First-principles data

Formula	Space group	Functional	Remark	Mixing energy relative to LuNbO₄ and LuNbS₄ in the C2/c structure [meV atom⁻¹]
LuNbS2O2	C2	DFT (r2SCAN)	doubtful: the cell and its end members may not have kept one structure	148.1